Computed values

| Formula | Space group | Functional | Result |
|---|---|---|---|
| CuPtRhNb | I-4m2, #119 | DFT-r2SCAN | imaginary part of the interband dielectric function at 3 eV 25; imaginary part of the interband dielectric function at 5 eV 8.8 |
| Ir<sub>3</sub>Fe | P4/mmm, #123 | DFT-r2SCAN | imaginary part of the interband dielectric function at 3 eV 22; imaginary part of the interband dielectric function at 5 eV 7.4 |
| Pb<sub>2</sub>Mg<sub>4</sub>Cs | R-3m, #166 | DFT-r2SCAN | imaginary part of the interband dielectric function at 3 eV 14; imaginary part of the interband dielectric function at 5 eV 2.1 |
| AuSrSi<sub>2</sub> | P2<sub>1</sub>/m, #11 | DFT-r2SCAN | imaginary part of the interband dielectric function at 0.5 eV 12; imaginary part of the interband dielectric function at 0.75 eV 13; imaginary part of the interband dielectric function at 1 eV 19; imaginary part of the interband dielectric function at 1.25 eV 21; imaginary part of the interband dielectric function at 1.5 eV 20; imaginary part of the interband dielectric function at 2 eV 18 |
| SnInPd<sub>4</sub> | C2/m, #12 | DFT-r2SCAN | imaginary part of the interband dielectric function at 0.5 eV 35; imaginary part of the interband dielectric function at 0.75 eV 17; imaginary part of the interband dielectric function at 1 eV 8.8; imaginary part of the interband dielectric function at 1.25 eV 6.5; imaginary part of the interband dielectric function at 1.5 eV 7.3; imaginary part of the interband dielectric function at 2 eV 8.5 |
| Pd<sub>12</sub>La<sub>2</sub>Si<sub>7</sub> | P-3, #147 | DFT-r2SCAN | imaginary part of the interband dielectric function at 0.5 eV 80; imaginary part of the interband dielectric function at 0.75 eV 56; imaginary part of the interband dielectric function at 1 eV 47; imaginary part of the interband dielectric function at 1.25 eV 31; imaginary part of the interband dielectric function at 1.5 eV 22; imaginary part of the interband dielectric function at 2 eV 15 |
| Co<sub>5</sub>HfSc<sub>4</sub> | P4/mmm, #123 | DFT-r2SCAN | imaginary part of the interband dielectric function at 0.5 eV 23; imaginary part of the interband dielectric function at 0.75 eV 19; imaginary part of the interband dielectric function at 1 eV 16; imaginary part of the interband dielectric function at 1.25 eV 13; imaginary part of the interband dielectric function at 1.5 eV 13; imaginary part of the interband dielectric function at 2 eV 14 |
| ZnAgZr<sub>4</sub> | P4/mmm, #123 | DFT-r2SCAN | imaginary part of the interband dielectric function at 3 eV 15; imaginary part of the interband dielectric function at 5 eV 6.7 |
| Ir<sub>5</sub>Ru<sub>2</sub>Ni<sub>2</sub> | P-1, #2 | DFT-r2SCAN | imaginary part of the interband dielectric function at 0.5 eV 245; imaginary part of the interband dielectric function at 0.75 eV 152; imaginary part of the interband dielectric function at 1 eV 114; imaginary part of the interband dielectric function at 1.25 eV 82; imaginary part of the interband dielectric function at 1.5 eV 61; imaginary part of the interband dielectric function at 2 eV 36 |
| Ga<sub>2</sub>Au<sub>2</sub>ZrMg | P-6m2, #187 | DFT-r2SCAN | imaginary part of the interband dielectric function at 3 eV 17; imaginary part of the interband dielectric function at 5 eV 8.9 |
| ordered Hf<sub>0.5</sub>Ti<sub>0.5</sub>NiCuAl | P-4m2, #115 | DFT-r2SCAN | imaginary part of the interband dielectric function at 0.5 eV 13; imaginary part of the interband dielectric function at 0.75 eV 44; imaginary part of the interband dielectric function at 1 eV 45; imaginary part of the interband dielectric function at 1.25 eV 32; imaginary part of the interband dielectric function at 1.5 eV 22; imaginary part of the interband dielectric function at 2 eV 12 |
| Ga<sub>3</sub>PdBa | Cmcm, #63 | DFT-r2SCAN | imaginary part of the interband dielectric function at 0.5 eV 72; imaginary part of the interband dielectric function at 0.75 eV 51; imaginary part of the interband dielectric function at 1 eV 37; imaginary part of the interband dielectric function at 1.25 eV 33; imaginary part of the interband dielectric function at 1.5 eV 24; imaginary part of the interband dielectric function at 2 eV 14 |
| Ti<sub>5</sub>Sb<sub>3</sub>S | P6<sub>3</sub>/mcm, #193 | DFT-r2SCAN | imaginary part of the interband dielectric function at 3 eV 13; imaginary part of the interband dielectric function at 5 eV 10 |
| TaTi<sub>5</sub>C<sub>5</sub> | C2/m, #12 | DFT-r2SCAN | imaginary part of the interband dielectric function at 0.5 eV 41; imaginary part of the interband dielectric function at 0.75 eV 29; imaginary part of the interband dielectric function at 1 eV 24; imaginary part of the interband dielectric function at 1.25 eV 23; imaginary part of the interband dielectric function at 1.5 eV 25; imaginary part of the interband dielectric function at 2 eV 16 |
| Al<sub>3</sub>AgLa<sub>2</sub>Ge<sub>4</sub> | P-4m2, #115 | DFT-r2SCAN | imaginary part of the interband dielectric function at 3 eV 17; imaginary part of the interband dielectric function at 5 eV 6.6 |
| ScNiSr<sub>2</sub>PO<sub>3</sub> | P4/nmm, #129 | DFT-r2SCAN | imaginary part of the interband dielectric function at 3 eV 2.1; imaginary part of the interband dielectric function at 5 eV 2.4 |